Simulation summary

With r2SCAN+rVV10, we obtain for Ga5P3Te3 in Pc a shear modulus of 38 GPa and a Young's modulus of 94 GPa.